Calculations on monoclinic Fe8Co2Si (C2/m, no. 12) with r²SCAN, with independent particles yield a thin-film extinction coefficient (k) at λ = 193 nm of 1.62 and a film RI at 193 nm of 1.35.
Calculations on orthorhombic Ho2Ir2Al (Immm, no. 71) with r²SCAN, with independent particles yield a thin-film extinction coefficient (k) at λ = 193 nm of 1.90 and a film RI at 193 nm of 1.67.
Calculations on Ni3(PO4)2 (Cmce) with r²SCAN+U with the gap of HSE06, with independent particles yield a thin-film extinction coefficient (k) at λ = 193 nm of 0.37 and a film RI at 193 nm of 1.92.
Calculations on tetragonal PrZrIr (P4/nmm, no. 129) with r²SCAN, with independent particles yield a thin-film extinction coefficient (k) at λ = 193 nm of 2.25, a film RI at 193 nm of 1.05 and a thickness for OD 3 at 193 nm of 50 nm.
Calculations on Cu2HgSnTe4 (I-42m) with r²SCAN+rVV10, with independent particles yield a thin-film extinction coefficient (k) at λ = 193 nm of 2.07 and a film RI at 193 nm of 1.54.
With r²SCAN, with independent particles, we obtain for hexagonal Sc3IrAl3Si2 (P-62m, no. 189) a thin-film extinction coefficient (k) at λ = 193 nm of 2.39, a film RI at 193 nm of 1.67 and a thickness for OD 3 at 193 nm of 45 nm.
With r²SCAN+rVV10 with the gap of HSE06, with independent particles, we obtain for rosiaite-type CaSb2O6 a thin-film extinction coefficient (k) at λ = 193 nm of 0.30 and a film RI at 193 nm of 2.18.
With r²SCAN with the gap of HSE06, with independent particles, we obtain for monoclinic Mg2Si5N8 (Cc, no. 9) a thin-film extinction coefficient (k) at λ = 193 nm of 0.16 and a film RI at 193 nm of 2.46.
With r²SCAN+rVV10 with the gap of HSE06, with independent particles, we obtain for ScSbO4 (Cmmm) a thin-film extinction coefficient (k) at λ = 193 nm of 0.20 and a film RI at 193 nm of 2.46.
With r²SCAN, with independent particles, we obtain for hexagonal HfRuGa (P-62m, no. 189) a thin-film extinction coefficient (k) at λ = 193 nm of 1.98, a film RI at 193 nm of 1.75 and a thickness for OD 3 at 193 nm of 54 nm.
With r²SCAN, with independent particles, we obtain for ScGe2 (Cmcm) a thin-film extinction coefficient (k) at λ = 193 nm of 2.47, a film RI at 193 nm of 1.35 and a thickness for OD 3 at 193 nm of 44 nm.
With r²SCAN, with independent particles, we obtain for tetragonal SrIrGe3 (I4mm, no. 107) a thin-film extinction coefficient (k) at λ = 193 nm of 2.28, a film RI at 193 nm of 1.45 and a thickness for OD 3 at 193 nm of 48 nm.
With r²SCAN, with independent particles, we obtain for orthorhombic Y4RhGa3 (Pmm2, no. 25) a thin-film extinction coefficient (k) at λ = 193 nm of 2.07, a film RI at 193 nm of 1.42 and a thickness for OD 3 at 193 nm of 53 nm.
With r²SCAN, with independent particles, we obtain for Y3NbO (Pm-3m) a thin-film extinction coefficient (k) at λ = 193 nm of 1.63 and a film RI at 193 nm of 1.44.
With r²SCAN+rVV10, with independent particles, we obtain for rock-salt TiC a thin-film extinction coefficient (k) at λ = 193 nm of 2.26 and a film RI at 193 nm of 1.61.
Calculations on orthorhombic MgCrO4 (Cmcm, no. 63) with r²SCAN+U with the gap of HSE06, with independent particles yield a thin-film extinction coefficient (k) at λ = 193 nm of 0.87 and a film RI at 193 nm of 2.32.
With r²SCAN+rVV10, with independent particles, we obtain for cubic PtCdBi (F-43m, no. 216) a thin-film extinction coefficient (k) at λ = 193 nm of 2.08 and a film RI at 193 nm of 1.10.
Calculations on wolframite-type MnMoO4 (P2/c) with r²SCAN+U with the gap of HSE06, with independent particles yield a thin-film extinction coefficient (k) at λ = 193 nm of 1.21 and a film RI at 193 nm of 1.97.
With r²SCAN, with independent particles, we obtain for tetragonal Fe4Zn (I4/m, no. 87) a thin-film extinction coefficient (k) at λ = 193 nm of 1.44, a film RI at 193 nm of 1.72 and a thickness for OD 3 at 193 nm of 75 nm.
With r²SCAN, with independent particles, we obtain for orthorhombic Hf4Co (Cmcm, no. 63) a thin-film extinction coefficient (k) at λ = 193 nm of 2.10 and a film RI at 193 nm of 1.48.
With r²SCAN with the gap of HSE06, with independent particles, we obtain for monoclinic CuPdF4 (C2/m, no. 12) a thin-film extinction coefficient (k) at λ = 193 nm of 0.66 and a film RI at 193 nm of 1.31.
Calculations on orthorhombic V2Ru3Si (Cmmm, no. 65) with r²SCAN, with independent particles yield a thin-film extinction coefficient (k) at λ = 193 nm of 2.50, a film RI at 193 nm of 1.32 and a thickness for OD 3 at 193 nm of 44 nm.
With r²SCAN, with independent particles, we obtain for tetragonal Zr4GaGe7 (I-4m2, no. 119) a thin-film extinction coefficient (k) at λ = 193 nm of 2.83, a film RI at 193 nm of 1.46 and a thickness for OD 3 at 193 nm of 38 nm.
Calculations on orthorhombic La5Sb4Te (Immm, no. 71) with r²SCAN+rVV10, with independent particles yield a thin-film extinction coefficient (k) at λ = 193 nm of 1.98 and a film RI at 193 nm of 1.47.
With r²SCAN+rVV10, with independent particles, we obtain for orthorhombic CaMgBi (Pnma, no. 62) a thin-film extinction coefficient (k) at λ = 193 nm of 1.86, a film RI at 193 nm of 0.84 and a thickness for OD 3 at 193 nm of 62 nm.
With r²SCAN+U with the gap of HSE06, with independent particles, we obtain for rhombohedral TaV3O6 (R3, no. 146) a thin-film extinction coefficient (k) at λ = 193 nm of 0.81 and a film RI at 193 nm of 2.48.
With r²SCAN+D4, with independent particles, we obtain for trigonal Bi3Se2S (P-3m1, no. 164) a thin-film extinction coefficient (k) at λ = 193 nm of 1.34 and a film RI at 193 nm of 0.90.
With r²SCAN, with independent particles, we obtain for cubic PrPt2 (Fd-3m, no. 227) a thin-film extinction coefficient (k) at λ = 193 nm of 1.97, a film RI at 193 nm of 1.74 and a thickness for OD 3 at 193 nm of 54 nm.
With r²SCAN with the gap of HSE06, with independent particles, we obtain for orthorhombic SrLa2O4 (Cmce, no. 64) a thin-film extinction coefficient (k) at λ = 193 nm of 0.70 and a film RI at 193 nm of 2.76.
Calculations on orthorhombic BaPr2NiO5 (Immm, no. 71) with r²SCAN+U with the gap of HSE06, with independent particles yield a thin-film extinction coefficient (k) at λ = 193 nm of 0.43 and a film RI at 193 nm of 2.52.
Calculations on D023 HfAl3 (I4/mmm) with r²SCAN, with independent particles yield a thin-film extinction coefficient (k) at λ = 193 nm of 2.75, a film RI at 193 nm of 1.08 and a thickness for OD 3 at 193 nm of 40 nm.
Calculations on LiSnP (R-3m) with r²SCAN+rVV10, with independent particles yield a thin-film extinction coefficient (k) at λ = 193 nm of 2.28 and a film RI at 193 nm of 0.94.